Computed values

* the gas-phase dissociative electron attachment e⁻ + ReO2H → ReO2 + H⁻: r²SCAN-D4//ωB97X-D3(BJ) (remark: not checked against measurements; a ground state's spin is unsure) thermochemical threshold energy at 0 K 2.61 eV
* wurtzite ZnO with 8.33% Li on the cation sublattice compensated by V_O on 4.17% of O sites, zero pressure, one Zn44Li4O46 SQS: PBEsol (remark: not checked against measurements) static permittivity perpendicular to c (at fixed strain) 9.34, static permittivity along c (at fixed strain) 10.32
* initially unpassivated copper (110) surface with oxygen adsorbed to an areal density of 8.4 atoms/nm², reaction 1/2 O2(g) → O(surface), periodic surface cell, 0.72 nm² in area: RPBE//r²SCAN+rVV10 (remark: r2SCAN+rVV10 missed its lab check; a rebuilt layer, which a real surface needn't reach) mean reaction energy (from zero up to this coverage) -1.38 eV, mean reaction energy (from 5.6 per nm² up to this coverage) -1.12 eV
* isolated Nb atom on a suspended pristine 1T-PtSe2 monolayer: rev-vdW-DF2 on r²SCAN+rVV10 geometries (remark: the same calculation in r2SCAN+rVV10 missed its lab check) binding energy (at its deepest site, against the free atom, positive if bound) 6.40 eV
* a single Ru adatom at an A step (with a square microfacet), with In in every third site of its edge, of Ru(0001): transition-state theory on PBEsol (remark: the same calculation in r2SCAN+rVV10 missed its lab check on barriers; the adatom is metastable, as it's lower once it enters or rearranges the surface; the added element's arrangement is assumed; the prefactor is assumed, and may be tenfold off) rate per path of descending the step by exchange (25 °C) 8100 s⁻¹, rate per path of descending the step by exchange (100 °C) 430000 s⁻¹, rate per path of descending the step by exchange (250 °C) 4.1e+07 s⁻¹, rate per path of descending the step by exchange (400 °C) 5.1e+08 s⁻¹
* polar orthorhombic Hf0.5Zr0.5O2 (space group 29) with a cation-site Si fraction of 9.38%, zero pressure, one Zr15Hf14Si3O64 SQS: PBEsol mean static permittivity (at fixed strain) 29.3, static permittivity along the long axis a (at fixed strain) 22.5, static permittivity along b (at fixed strain) 30.2, static permittivity along the polar axis c (at fixed strain) 35.3
* bulk Ge (Fd-3m) containing Sb_Ge defects at a site fraction of 1.56% (6.8×10²⁰ cm⁻³), periodic dopants in charge state q = 0, undoped lattice parameters from r2SCAN, w/o SOC, CB edge taken as Ec(L): r²SCAN (remark: the same calculation in HSE06 missed its lab check; the sampled k-points may miss some valleys) rise of the absorption edge (undoped host with as many electrons in jellium) 0.498 eV, optical effective mass (undoped host with as many electrons in jellium) 0.167 m_e, unscreened plasma energy (undoped host with as many electrons in jellium) 2.38 eV
* Ir(111), with a quarter layer of O in fcc hollows (2×2), C atom (bonded to H, N and C; one of 2 alike) of intact adsorbed pyridine, coverage 0.98 per nm²: r²SCAN+rVV10 (remark: at best metastable, as a reacted form is lower) bond length C-H 1.08 Å, bond length C-N 1.35 Å, bond length C-C 1.38 Å, height above the adsorbate-free surface's top heavy atom 1.7 Å
* electron-impact dissociative attachment of SeOBr gas forming SeBr and O⁻: PBE0-D3(BJ)//ωB97X-D3(BJ) (remark: not checked against measurements) thermochemical threshold energy at 0 K 2.48 eV
* baddeleyite-type hafnium dioxide, mercury at the hafnium position, spin state with total moment 1 μB for defect charge -1 and 0 μB for defect charge -2: r²SCAN + one-dimensional multiphonon theory with HSE06 coupling (remark: the host also self-traps holes; from an extrapolated curve; other routes probably dominate; near or past the s-wave limit, so it only shows fast capture; depends on where the coupling is taken; such values missed their lab check badly, and real capture can be far faster) direct multiphonon capture cross-section at 300 K (hole capture at charge -2) 3.6e-14 cm²
* ZnO (zinc monoxide) [P63mc], wurtzite phase, under uniaxial tensile stress in the [10-10] direction: r²SCAN true tensile stress (at 1% tensile strain) 1.23 GPa, true tensile stress (at 2.5% tensile strain) 3.11 GPa, true tensile stress (at 5% tensile strain) 6.37 GPa, true tensile stress (at 7.5% tensile strain) 9.76 GPa, true tensile stress (at 10% tensile strain) 13.2 GPa, true tensile stress (at 12.5% tensile strain) 16.4 GPa
* GaMe3 adsorbed on 4H-SiC(0001), with one H on each top Si atom, adsorbed without dissociation, 1.02/nm²: RPBE-D3//r²SCAN+rVV10 (remark: not checked against measurements) adsorption energy (negative if bound) -0.37 eV
* rhenium at the Σ5 (210)[001] symmetric tilt grain boundary in bcc molybdenum, area per solute atom of 0.89 nm²: PBEsol (remark: only its sign in r2SCAN was checked against measurements) Rice-Wang change in the work of separation per solute atom (negative if embrittling) (solute left where the cleavage finds it) 0.30 eV
* one Cs atom on an ideal, vacancy-free hexagonal bilayer SiO2 film (free-standing): r²SCAN+rVV10 (remark: this method missed its lab check) binding energy (at its deepest site, against the free atom, positive if bound) 0.72 eV, energy relative to the free atom (at the transition state for passing through) 2.18 eV, energy relative to bulk Cs (at its deepest site) 0.05 eV, energy relative to bulk Cs (at the transition state for passing through) 2.95 eV
* rutile germanium oxide, arsenic interstitial defect, in the energetically most favorable arrangement on its migration route: HSE06 (remark: a rival form or path lies close; not checked against measurements) relaxation volume (charge +3, Fermi level at the valence band top) 24.1 Å³, relaxation volume (charge +3, Fermi level at the conduction band bottom) 49.5 Å³
* OH-terminated amorphous SiO2 (4.1 OH/nm²), reaction O-H* + SiH4 → O-SiH3* + H2 (first ligand exchange), slab model with a 1.45 nm² lateral cell: transition-state theory on HSE06-D3(BJ)//r²SCAN+rVV10 (remark: r2SCAN+rVV10 missed its lab check on barriers; one patch of a glass that a learned potential made) log10 of the rate of crossing the barrier in s⁻¹ (from the gas at 1 Torr, per free site, 100 °C) -13.3, log10 of the rate of crossing the barrier in s⁻¹ (from the gas at 1 Torr, per free site, 200 °C) -10.1, log10 of the rate of crossing the barrier in s⁻¹ (from the gas at 1 Torr, per free site, 300 °C) -8.0, log10 of the rate of crossing the barrier in s⁻¹ (from the gas at 1 Torr, per free site, 400 °C) -6.5, log10 of the rate constant of crossing the barrier in s⁻¹ (from the adsorbed state, 100 °C) -9.0, log10 of the rate constant of crossing the barrier in s⁻¹ (from the adsorbed state, 200 °C) -4.8
* reduced-density amorphous InGaZnO4 (ρ = 5.24 g cm⁻³), O atom (bonded to 1 In, 2 Ga and 1 Zn; 2.98 Å from the defect) at an O vacancy (charge +2; the missing O was bonded to 1 In and 2 Zn; nearest metals Zn at 2.2 Å, In at 2.4 Å, Zn at 3.0 Å, Ga at 3.1 Å and Ga at 3.2 Å): r²SCAN (remark: such values missed their lab check; a learned potential made the glass) quadrupole coupling C_Q of ¹⁷O -2.39 MHz, field-gradient asymmetry η 0.35
* H-terminated Si(110) (one H per top-layer Si atom), reaction Si-H* + SiMe3(NMe2) → Si-NMe2* + SiHMe3 (SiMe3(NMe2) = (dimethylamino)trimethylsilane), 1.25 nm² of surface per supercell: r²SCAN+rVV10 (remark: not checked against measurements) reaction energy (from the separated reactants to the adsorbed products) -0.07 eV, reaction energy (from the separated reactants to the separated products) 0.24 eV, desorption energy of the gaseous product 0.31 eV
* second transition state in the aqueous cleavage of the Si-O bond of Si(OPO(OH)2)(OSiH3)2-OSiH3 (a cluster model of SiO2) by H3PO4, 3 further explicit waters, etchant at 1 mol/L, associative path; at this point: H transfer: B3LYP-D4/C-PCM Si-O distance (bond to the leaving group) 1.659 Å, magnitude of the imaginary frequency 534 cm-1
* Si-O acid hydrolysis of Si(NH2)(OH)2-OSiH3 (SiON cluster model) by H3O⁺(aq), 3 additional explicit water molecules, 1 M etchant, associative pathway, not the lowest path found: r²SCAN-D4/SMD//B3LYP-D4 (remark: this method missed its lab check) Gibbs energy barrier at 25 °C (largest rise from the reactants or any minimum reached first) 37.3 kJ/mol
* amorphous indium zinc oxide with an atomic In:Zn ratio of 1:3, Zn atom (bonded to 3 O and 1 H; to 4 O without the defect; 1.80 Å from the defect) at interstitial H (charge -1; as H on metal; nearest metals Zn at 1.6 Å, Zn at 1.8 Å, Zn at 1.8 Å, Zn at 2.5 Å and Zn at 3.3 Å): r²SCAN (remark: such values missed their lab check; a learned potential made the glass; usually not the lowest form at this charge) quadrupole coupling C_Q of ⁶⁷Zn 31.9 MHz, field-gradient asymmetry η 0.36
* interstitial N in a stack of monoclinic ZrO2(010) between TiN(001) electrodes with 5.5 more O per nm², 0.7 Å from the electrode's outer plane at interface 1, 9.2×10¹³ per cm²: LAK (remark: one site in one model; includes a wider rearrangement of the stack; not checked against measurements) formation energy at the electrode's Fermi level (against N2 molecules) 1.41 eV
* gaseous NbCl4(NHMe), name: tetrachloro(methylamido)niobium: ωB97X-D3(BJ) shortest Nb-Cl distance (center to ligand) 2.284 Å, longest Nb-Cl distance (center to ligand) 2.326 Å, Nb-N distance 1.920 Å, smallest Cl-Nb-Cl angle 91 degrees, largest Cl-Nb-Cl angle 174 degrees, smallest Cl-Nb-N angle 87 degrees
* gas-phase reaction RhCl(CO)2 + H2O2 → Rh(OOH)(CO)2 + HCl: ωB97X-D3(BJ) Rh-Cl distance (reacting bond in the first reactant) 2.24 Å, Rh-Cl Mayer bond order (reacting bond in the first reactant) 0.84, Hirshfeld charge on the Rh in the first reactant 0.27 e, H-O distance (reacting bond in the second reactant) 0.97 Å, H-O Mayer bond order (reacting bond in the second reactant) 0.98